## non-crystalline In₀.₉₁Sn₀.₀₉O₁.₅₄₅
r2SCAN+rVV10 results
remark: a learned potential made the glass
c_v (harmonic, 100 K): 0.164 J/(g K)
c_v (harmonic, 150 K): 0.237 J/(g K)
c_v (harmonic, 200 K): 0.292 J/(g K)
c_v (harmonic, 250 K): 0.332 J/(g K)
c_v (harmonic, 300 K): 0.360 J/(g K)
c_v (harmonic, 400 K): 0.395 J/(g K)

## non-crystalline Al₀.₅₉Si₀.₂₄Li₀.₁₇O₁.₄₅
r2SCAN+rVV10 results
remark: a learned potential made the glass
c_v (harmonic, 500 K): 1.07 J/(g K)
c_v (harmonic, 600 K): 1.13 J/(g K)

## amorphous Si4O5N2
r2SCAN+rVV10 results
remark: a learned potential made the glass; the cells have voids
c_v (harmonic, 100 K): 0.225 J/(g K)
c_v (harmonic, 150 K): 0.376 J/(g K)
c_v (harmonic, 200 K): 0.507 J/(g K)
c_v (harmonic, 250 K): 0.621 J/(g K)
c_v (harmonic, 300 K): 0.717 J/(g K)
c_v (harmonic, 400 K): 0.865 J/(g K)

## non-crystalline Al₀.₅N₀.₅
r2SCAN+rVV10 results
remark: a learned potential made the glass
c_v (harmonic, 500 K): 1.00 J/(g K)
c_v (harmonic, 600 K): 1.06 J/(g K)

## non-crystalline Zn₀.₄₂Ga₀.₃Sn₀.₂₈O₁.₄₃
r2SCAN+rVV10 results
remark: a learned potential made the glass
c_v (harmonic, 500 K): 0.520 J/(g K)
c_v (harmonic, 600 K): 0.537 J/(g K)

## amorphous Fe81B11Co8
r2SCAN results
remark: a learned potential made the glass
c_v (harmonic, 500 K): 0.468 J/(g K)
c_v (harmonic, 600 K): 0.475 J/(g K)

## non-crystalline Al₀.₆₂La₀.₃₁Sc₀.₀₇O₁.₅
r2SCAN+rVV10 results
remark: a learned potential made the glass
c_v (harmonic, 100 K): 0.195 J/(g K)
c_v (harmonic, 150 K): 0.303 J/(g K)
c_v (harmonic, 200 K): 0.391 J/(g K)
c_v (harmonic, 250 K): 0.459 J/(g K)
c_v (harmonic, 300 K): 0.512 J/(g K)
c_v (harmonic, 400 K): 0.582 J/(g K)

## amorphous Si45Al23Zn21Ba11 oxide
r2SCAN+rVV10 results
remark: a learned potential made the glass
c_v (harmonic, 100 K): 0.241 J/(g K)
c_v (harmonic, 150 K): 0.354 J/(g K)
c_v (harmonic, 200 K): 0.446 J/(g K)
c_v (harmonic, 250 K): 0.521 J/(g K)
c_v (harmonic, 300 K): 0.583 J/(g K)
c_v (harmonic, 400 K): 0.672 J/(g K)

## amorphous Al60Ta40 oxide
r2SCAN+rVV10 results
remark: a learned potential made the glass
c_v (harmonic, 100 K): 0.153 J/(g K)
c_v (harmonic, 150 K): 0.240 J/(g K)
c_v (harmonic, 200 K): 0.313 J/(g K)
c_v (harmonic, 250 K): 0.371 J/(g K)
c_v (harmonic, 300 K): 0.416 J/(g K)
c_v (harmonic, 400 K): 0.479 J/(g K)

## non-crystalline Ge₅Se₁₀Te₈₅
r2SCAN+rVV10 results
remark: a learned potential made the glass
c_v (harmonic, 500 K): 0.206 J/(g K)
c_v (harmonic, 600 K): 0.206 J/(g K)

## non-crystalline As₁₃Ge₃₂Se₅₅
r2SCAN+rVV10 results
remark: a learned potential made the glass
c_v (harmonic, 500 K): 0.320 J/(g K)
c_v (harmonic, 600 K): 0.322 J/(g K)

## non-crystalline Hf₀.₇₄Y₀.₁₅Si₀.₁₁OxNy (N/(N+O) = 0.2)
r2SCAN+rVV10 results
remark: a learned potential made the glass
c_v (harmonic, 100 K): 0.124 J/(g K)
c_v (harmonic, 150 K): 0.183 J/(g K)
c_v (harmonic, 200 K): 0.229 J/(g K)
c_v (harmonic, 250 K): 0.264 J/(g K)
c_v (harmonic, 300 K): 0.290 J/(g K)
c_v (harmonic, 400 K): 0.324 J/(g K)

## non-crystalline Zr₀.₅W₀.₁N₀.₄
r2SCAN results
remark: a learned potential made the glass; some cells are partly ordered
c_v (harmonic, 100 K): 0.149 J/(g K)
c_v (harmonic, 150 K): 0.211 J/(g K)
c_v (harmonic, 200 K): 0.252 J/(g K)
c_v (harmonic, 250 K): 0.280 J/(g K)
c_v (harmonic, 300 K): 0.299 J/(g K)
c_v (harmonic, 400 K): 0.322 J/(g K)

## non-crystalline Ga₁₂Ge₄₆Sb₁₁Se₃₁
r2SCAN+rVV10 results
remark: a learned potential made the glass
c_v (harmonic, 100 K): 0.213 J/(g K)
c_v (harmonic, 150 K): 0.258 J/(g K)
c_v (harmonic, 200 K): 0.279 J/(g K)
c_v (harmonic, 250 K): 0.290 J/(g K)
c_v (harmonic, 300 K): 0.297 J/(g K)
c_v (harmonic, 400 K): 0.304 J/(g K)

## non-crystalline Sn₀.₇₃Zn₀.₂₇O₁.₇₃
r2SCAN+rVV10 results
remark: a learned potential made the glass
c_v (harmonic, 500 K): 0.462 J/(g K)
c_v (harmonic, 600 K): 0.477 J/(g K)

## amorphous As22Ga18S60
r2SCAN+rVV10 results
remark: a learned potential made the glass
c_v (harmonic, 500 K): 0.497 J/(g K)
c_v (harmonic, 600 K): 0.503 J/(g K)

## amorphous Al76Ta24 oxide
r2SCAN+rVV10 results
remark: a learned potential made the glass
c_v (harmonic, 500 K): 0.628 J/(g K)
c_v (harmonic, 600 K): 0.659 J/(g K)

## non-crystalline Si₀.₆₂B₀.₃₁Al₀.₀₇OxNy (N/(N+O) = 0.62)
r2SCAN+rVV10 results
remark: a learned potential made the glass
c_v (harmonic, 500 K): 1.03 J/(g K)
c_v (harmonic, 600 K): 1.11 J/(g K)

## a-B₂₃Cr₂₅Fe₅₂
r2SCAN results
remark: a learned potential made the glass
c_v (harmonic, 500 K): 0.525 J/(g K)
c_v (harmonic, 600 K): 0.535 J/(g K)

## non-crystalline Zn₀.₇₉In₀.₁₃Mg₀.₀₈O₁.₀₆₅
r2SCAN+rVV10 results
remark: a learned potential made the glass
c_v (harmonic, 100 K): 0.225 J/(g K)
c_v (harmonic, 150 K): 0.322 J/(g K)
c_v (harmonic, 200 K): 0.395 J/(g K)
c_v (harmonic, 250 K): 0.447 J/(g K)
c_v (harmonic, 300 K): 0.483 J/(g K)
c_v (harmonic, 400 K): 0.528 J/(g K)

## non-crystalline Hf₀.₅₉Nb₀.₂₃Al₀.₁₈O₂.₀₂₅
r2SCAN+rVV10 results
remark: a learned potential made the glass
c_v (harmonic, 500 K): 0.406 J/(g K)
c_v (harmonic, 600 K): 0.421 J/(g K)

## amorphous Ti50Hf25La25 oxide
r2SCAN+rVV10 results
remark: a learned potential made the glass
c_v (harmonic, 500 K): 0.481 J/(g K)
c_v (harmonic, 600 K): 0.496 J/(g K)

## non-crystalline Ge₂₀Sb₂₆Se₅₄
r2SCAN+rVV10 results
remark: a learned potential made the glass
c_v (harmonic, 500 K): 0.276 J/(g K)
c_v (harmonic, 600 K): 0.278 J/(g K)

## non-crystalline Si₀.₇₈Al₀.₂₂OxNy (N/(N+O) = 0.68)
r2SCAN+rVV10 results
remark: a learned potential made the glass
c_v (harmonic, 100 K): 0.184 J/(g K)
c_v (harmonic, 150 K): 0.340 J/(g K)
c_v (harmonic, 200 K): 0.483 J/(g K)
c_v (harmonic, 250 K): 0.607 J/(g K)
c_v (harmonic, 300 K): 0.711 J/(g K)
c_v (harmonic, 400 K): 0.866 J/(g K)

## amorphous Hf48Al25La16Ti11 oxide
r2SCAN+rVV10 results
remark: a learned potential made the glass
c_v (harmonic, 100 K): 0.141 J/(g K)
c_v (harmonic, 150 K): 0.213 J/(g K)
c_v (harmonic, 200 K): 0.271 J/(g K)
c_v (harmonic, 250 K): 0.315 J/(g K)
c_v (harmonic, 300 K): 0.348 J/(g K)
c_v (harmonic, 400 K): 0.390 J/(g K)

## non-crystalline Ta₀.₈₅W₀.₁₅O₂.₅₇₅
r2SCAN+rVV10 results
remark: a learned potential made the glass
c_v (harmonic, 100 K): 0.131 J/(g K)
c_v (harmonic, 150 K): 0.190 J/(g K)
c_v (harmonic, 200 K): 0.235 J/(g K)
c_v (harmonic, 250 K): 0.269 J/(g K)
c_v (harmonic, 300 K): 0.295 J/(g K)
c_v (harmonic, 400 K): 0.330 J/(g K)

## amorphous Si60B40 at 2.215 g/cm³
r2SCAN+rVV10 results
remark: a learned potential made the glass
c_v (harmonic, 500 K): 1.02 J/(g K)
c_v (harmonic, 600 K): 1.06 J/(g K)

## non-crystalline Si₀.₆₇H₀.₂₅C₀.₀₈ (mass density 2.216 g cm⁻³)
r2SCAN+rVV10 results
remark: a learned potential made the glass; the alloy has partly unmixed
c_v (harmonic, 500 K): 0.980 J/(g K)
c_v (harmonic, 600 K): 1.03 J/(g K)

## non-crystalline Ti₀.₆₂Ta₀.₂₃Sc₀.₁Zr₀.₀₅O₂.₀₆₅
r2SCAN+rVV10 results
remark: a learned potential made the glass
c_v (harmonic, 500 K): 0.594 J/(g K)
c_v (harmonic, 600 K): 0.616 J/(g K)

## non-crystalline Bi₀.₅₈Nb₀.₃₅Ti₀.₀₇O₁.₈₈₅
r2SCAN+rVV10 results
remark: a learned potential made the glass
c_v (harmonic, 100 K): 0.151 J/(g K)
c_v (harmonic, 150 K): 0.208 J/(g K)
c_v (harmonic, 200 K): 0.251 J/(g K)
c_v (harmonic, 250 K): 0.282 J/(g K)
c_v (harmonic, 300 K): 0.305 J/(g K)
c_v (harmonic, 400 K): 0.333 J/(g K)

## a-B₂₃Co₆₆P₁₁
r2SCAN results
remark: a learned potential made the glass
c_v (harmonic, 100 K): 0.221 J/(g K)
c_v (harmonic, 150 K): 0.324 J/(g K)
c_v (harmonic, 200 K): 0.391 J/(g K)
c_v (harmonic, 250 K): 0.435 J/(g K)
c_v (harmonic, 300 K): 0.464 J/(g K)
c_v (harmonic, 400 K): 0.499 J/(g K)

## non-crystalline As₃₀Ge₃₇S₃₃
r2SCAN+rVV10 results
remark: a learned potential made the glass
c_v (harmonic, 100 K): 0.245 J/(g K)
c_v (harmonic, 150 K): 0.313 J/(g K)
c_v (harmonic, 200 K): 0.350 J/(g K)
c_v (harmonic, 250 K): 0.371 J/(g K)
c_v (harmonic, 300 K): 0.383 J/(g K)
c_v (harmonic, 400 K): 0.397 J/(g K)